With r2SCAN+rVV10, we obtain for NiAl(110) in contact with SrHfO3(001) an equilibrium interface separation deq of 2.05 Å.
Calculations on Cu(001) in contact with NaTaO3(120) with r2SCAN+rVV10 yield an equilibrium interface separation deq of 1.40 Å.
Calculations on Pt(111) on Li3PO4(010) (lithiophosphate structure) with r2SCAN+rVV10 yield an equilibrium interface separation deq of 2.47 Å.